Simulation summary

RPBE ΔSCF on r2SCAN+rVV10 geometries predicts that an N atom (bonded to 2 C and Hf, and to W of the surface; one of 3 alike) of intact adsorbed Hf(NEtMe)4 on bare W(110) surface (surface coverage 0.67 nm⁻²) (remark: not checked against measurements) has a core-level N 1s binding-energy shift (relative to N bonded to 2 C and Hf in gaseous Hf(NEtMe)4, after adding the adsorbate-free surface's work function) of 0.66 eV.
harmonic transition-state theory on RPBE//rev-vdW-DF2 gives the reaction Al(C2H5)3* → Al(C2H5)2* + C2H5* on Al/Ru-terminated RuAl(110) a log10 k_fwd (s⁻¹) at 200 °C of 10.0, a log10 k_fwd (s⁻¹) at 300 °C of 10.6, a log10 k_fwd (s⁻¹) at 400 °C of 11.1, a common logarithm of the rate constant of the back reaction in s⁻¹ per site, at 300 °C and unit coverages of 6.2 and a common logarithm of the reaction probability per molecule striking the surface from the gas at 300 °C of -4.2.
DFT-r2SCAN gives the Gd(Zn) defect in Zn4SeS3 (P-43m) (ordered phase of the alloy) a shortest Gd–S bond length, q = -1 of 2.61 Å and a Gd displacement from the ideal lattice site, charge state -1 of 0.26 Å.
RPBE gives Sn in the symmetric tilt Σ3(112)/[1-10] GB of fcc Ir (0.72 nm² per solute atom) (remark: only its sign in r2SCAN was checked against measurements) a Rice-Wang change in work of separation per solute atom, solute at its most stable site on either fracture surface (negative if embrittling) of -2.25 eV.
r2SCAN+rVV10 gives the Bi(Ge) defect in orthorhombic GeSe a Q_Bader(Bi), q = +1 of 1.09 e and a Q_Bader(Bi), q = -1 of 0.69 e.
r2SCAN+rVV10 predicts that an untwisted (0°) bilayer of MgBr2 atop SnSe2 with the stacking sequence AbC AbC (stacking written from the bottom layer up, anion sites capitalized, lattice mismatch fully accommodated by strain) (remark: not checked against measurements) has a theoretical E_gap of 1.12 eV.
optB88-vdW//rev-vdW-DF2 predicts that AlHBr2 adsorbed on Al-terminated D023-ZrAl3(110) (remark: the same calculation in rev-vdW-DF2 missed its lab check on binding energies) has a Gibbs free energy change on adsorption (harmonic) at 200 °C and 10 Pa of -0.96 eV, a Gibbs free energy change on adsorption (harmonic) at 300 °C and 10 Pa of -0.69 eV and a Gibbs free energy change on adsorption (harmonic) at 400 °C and 10 Pa of -0.43 eV.
PBE0-D3(BJ) on r2SCAN+rVV10 geometries gives the reaction Se-Se + HBr → Se-Br + H-Se of one molecule with one Se-Se bond in non-crystalline GeSe2 (typical single bond, r = 2.35 Å, attacked Se (1 Se, 1 Ge), leaving Se (1 Se, 1 Ge, 91° to the bond)) (remark: barely checked against measurements; a learned potential made the glass; probably about 0.2 eV too low, to judge by coupled cluster on molecules; includes a lasting rearrangement of the glass) a transition-state energy relative to the gas-phase molecule and pristine glass of 1.06 eV.
RPBE on rescaled r2SCAN geometries predicts that the Ru_Al + O_i defect complex in Al (Fm-3m) (108-site cell, d_pair = 4.35 Å, 1 host neighbor in common, CN(O–Al) = 4) (remark: not checked against measurements; may not be converged with the k-mesh) has an E_bind (> 0 attractive, < 0 repulsive) of -0.012 eV.
r2SCAN with HSE06 band edges predicts that interstitial Fe in B-Nb2O5 (C2/c) (remark: a lower state may be missing; a further charge may be stable) has an upper limit of the stable charge-state range of 5 e and a lowest thermodynamically stable charge state of 0.00 e.
HSE06 on r2SCAN geometries gives an O atom (bonded to 1 Ga and 2 Zn at 1.78 to 1.96 Å) in amorphous Ga-Zn oxide (Ga:Zn = 1:1) (defect-free, quenched sample 4) (remark: such values missed their lab check; a learned potential made the glass) a ¹⁷O quadrupole coupling C_Q (eQV_zz/h) of 4.43 MHz.
DFT-PBEsol predicts that the band of the scissor of AsH2 bonded to Si (one mode per cell) at the reacting site after the step AsH3(g) → AsH2* + H* (at an adatom and the nearest rest atom (bare Si and bare Si)) on clean, adatom-reconstructed silicon(111)-2×2 surface (lateral cell size 1.5 nm²) (remark: not checked against measurements; the product may have lower forms) has a surface-normal component of the infrared intensity per cell of 1.6 km/mol.